Computed values

| Compound | Symmetry | Case | Theory | Remark | Result |
|---|---|---|---|---|---|
| monoclinic HfO2 | P2_1/c | sulfur substituting for oxygen (SO), 3-fold Hf-coordinated O site, mean distance 2.08 Å, total magnetic moment 0 μB for q = +4 and 1 μB for q = +3, metastable configuration for q = +3 | r2SCAN | it has rearranged away from the named sites; the same atoms are lower as another defect; one charge is never the lowest (negative U) | mass-weighted lattice relaxation ΔQ between the +4 and +3 charge states 5.34 amu^½ Å; largest single-atom relaxation between charge states +4 and +3 0.58 Å |
| beta-Si3N4 | P63/m | Nb on Si's site, net spin 0 μB at charge +1 and 1 μB at charge 0 | r2SCAN | - | mass-weighted lattice relaxation ΔQ between the +1 and 0 charge states 1.28 amu^½ Å; largest single-atom relaxation between charge states +1 and 0 0.10 Å |
| m-ZrO2 | - | silicon substituting for zirconium (SiZr), net magnetization 0 μB (q = 0), 1 μB (q = -1), metastable geometry for q = 0 | HSE06 | - | mass-weighted lattice relaxation ΔQ between the 0 and -1 charge states 5.55 amu^½ Å; largest single-atom relaxation between charge states 0 and -1 0.55 Å |
| cubic diamond (C) | - | fluorine on a lattice site (FC), M_tot = 1 μ_B at q = +2, M_tot = 0 μ_B at q = +1 | DD-r²SCAN | may be a broken-symmetry spin state | mass-weighted lattice relaxation ΔQ between the +2 and +1 charge states 2.07 amu^½ Å; largest single-atom relaxation between charge states +2 and +1 0.45 Å |
| hexagonal GaN | - | silicon substituting for nitrogen (SiN), M_tot = 0 μ_B at q = +3, M_tot = 1 μ_B at q = +2 | DD-r²SCAN | it has rearranged away from the named sites; one charge is never the lowest (negative U); the same atoms are lower as another defect | mass-weighted lattice relaxation ΔQ between the +3 and +2 charge states 2.82 amu^½ Å; largest single-atom relaxation between charge states +3 and +2 0.19 Å |
| 4H-SiC | - | cadmium substituting for silicon (CdSi), at a hexagonal (h) Si lattice site, total spin moment 1 μB in the -1 charge state and 0 μB in the -2 charge state | HSE06 | - | mass-weighted lattice relaxation ΔQ between the -1 and -2 charge states 0.76 amu^½ Å; largest single-atom relaxation between charge states -1 and -2 0.05 Å |
| diamond cubic Si | Fd-3m | Se on Si's site next to a vacancy of Si, net spin 2 μB at charge 0 and 1 μB at charge -1 | HSE06 | the spin is unsure | mass-weighted lattice relaxation ΔQ between the 0 and -1 charge states 2.30 amu^½ Å; largest single-atom relaxation between charge states 0 and -1 0.20 Å |
| α-quartz SiO2 | - | bromine substituting for oxygen (BrO), M_tot = 1 μ_B at q = 0, M_tot = 0 μ_B at q = -1 | r2SCAN | - | mass-weighted lattice relaxation ΔQ between the 0 and -1 charge states 6.87 amu^½ Å; largest single-atom relaxation between charge states 0 and -1 0.51 Å |
| zinc-blende SiGe | F-43m | interstitial C, an ordered alloy, net spin 0 μB at charge 0 and 1 μB at charge -1 | DD-r²SCAN | - | mass-weighted lattice relaxation ΔQ between the 0 and -1 charge states 2.33 amu^½ Å; largest single-atom relaxation between charge states 0 and -1 0.25 Å |
| InGaZnO4 | P2/m | Cr on Ga's site, with its cations ordered, net spin 2 μB at charge +1 and 3 μB at charge 0 | r2SCAN | - | mass-weighted lattice relaxation ΔQ between the +1 and 0 charge states 2.85 amu^½ Å; largest single-atom relaxation between charge states +1 and 0 0.17 Å |
| w-AlN | - | carbon substituting for nitrogen (CN), M_tot = 0 μ_B at q = +3, M_tot = 1 μ_B at q = +2 | r2SCAN | one charge is never the lowest (negative U); the spin is unsure; one charge would lose its carrier to a band | mass-weighted lattice relaxation ΔQ between the +3 and +2 charge states 2.12 amu^½ Å; largest single-atom relaxation between charge states +3 and +2 0.33 Å |
| Ge-I | - | nitrogen on a lattice site neighboring silicon on a lattice site (NGe–SiGe), M_tot = 1 μ_B at q = 0, M_tot = 0 μ_B at q = -1 | HSE06 | - | mass-weighted lattice relaxation ΔQ between the 0 and -1 charge states 3.72 amu^½ Å; largest single-atom relaxation between charge states 0 and -1 0.31 Å |
| alpha-Al2O3 | R-3c | ruthenium substituting for aluminum (RuAl), M_tot = 2 μ_B at q = +1, M_tot = 1 μ_B at q = 0 | HSE06 | - | mass-weighted lattice relaxation ΔQ between the +1 and 0 charge states 0.92 amu^½ Å; largest single-atom relaxation between charge states +1 and 0 0.09 Å |